Calculated properties

one N atom replacing one O atom in a-InGaZnO₄, Fermi level at Ec, μ referenced to ½E[N₂] and ½E[O₂] / DD-PBE0 (remark: a learned potential made the glass; not checked against measurements, and a related check on crystals missed) / standard deviation of the defect formation energy across sites (q = +1): 0.42 eV / standard deviation of the defect formation energy across sites (q = -1): 0.21 eV